Computed values

Compound & Functional & Minimum atom–atom distance between film and substrate [angstrom] & Interface dipole [eV] \\
\hline
hexagonal niobium nitride (10-12)/thallium hexachloroplatinate (100) & r²SCAN+rVV10 & 2.46 & -0.722 \\